DFT results

Calculations on arsenic substituting for sulfur (AsS) (site 1 of 7) in ordered TaMoS3.5Te0.5 in Cm, #8 (As doping level: 7.14%) with PBE+D3(BJ) yield a unit-cell parameter a of 25.20 Å, a cell length b of 3.229 Å, a lattice constant c of 5.671 Å, a mean dopant-site bond length (CN = 3) of 2.558 Å and a relative change in volume per atom of 0.112 %.

Calculations on indium substituting for tin (InSn) in ordered Sn0.5Ge0.5Se2 in I-4, #82 (+1.5% (001) epitaxial strain, dopant fraction 1/5) with GGA-PBE yield a unit-cell parameter a of 6.284 Å, a lattice constant c of 9.820 Å, a mean dopant-site bond length (CN = 4) of 2.633 Å and a relative change in volume per atom of -0.269 %.

Calculations on Sn2SbCl in R-3m with GGA-PBE yield a unit-cell parameter a of 4.486 Å and a lattice constant c of 21.26 Å.

With PBE+D3(BJ), we obtain for palladium platinum telluride (PdPtTe2) in R3m, #160 a unit-cell parameter a of 3.983 Å and a lattice constant c of 19.40 Å.

Calculations on TiRuTe in F-43m with r²SCAN yield a unit-cell parameter a of 6.106 Å.

Calculations on Fe2Ni in P-3m1 with GGA-PBE yield a unit-cell parameter a of 4.028 Å, a lattice constant c of 2.461 Å, a volumetric mass density of 8.180 g/cm³, a mean NN distance of 2.453 Å and a separation of the closest pair of atoms of 2.448 Å.

Calculations on rutile-type iridium(IV) oxide with r²SCAN yield a unit-cell parameter a of 4.487 Å and a lattice constant c of 3.162 Å. When it is measured, a = 4.49, c = 3.14 Å (rutile).

Calculations on ordered Ge0.7Si0.3 in Cm, #8 with GGA-PBEsol yield a unit-cell parameter a of 6.866 Å, a cell length b of 3.964 Å and a lattice constant c of 16.34 Å.

Calculations on ordered Ta0.5Nb0.5 in Cmmm, #65 with GGA-PBEsol yield a unit-cell parameter a of 3.272 Å, a cell length b of 4.649 Å, a lattice constant c of 4.633 Å, a volumetric mass density of 12.91 g/cm³, a mean NN distance of 2.836 Å and a separation of the closest pair of atoms of 2.836 Å.

With GGA-PBEsol, we obtain for FeNiAs4 in R-3m a unit-cell parameter a of 4.082 Å, a lattice constant c of 19.53 Å, a volumetric mass density of 7.321 g/cm³, a mean NN distance of 2.453 Å and a separation of the closest pair of atoms of 2.424 Å. Measurements on Fe0.5Ni0.5As2 (alloy, loellingite, Pnnm) find a density of 7.28 g/cm³.

Calculations on chalcopyrite In0.5Ga0.5Sb with GGA-PBEsol yield a unit-cell parameter a of 6.326 Å, a lattice constant c of 12.58 Å, a volumetric mass density of 5.648 g/cm³, a mean NN distance of 2.696 Å and an avg. distance from Ga to its 4 NNs of 2.655 Å.

With r²SCAN, we obtain for ordered In0.5Al0.5Sb in P3m1, #156 a unit-cell parameter a of 4.487 Å and a lattice constant c of 7.402 Å.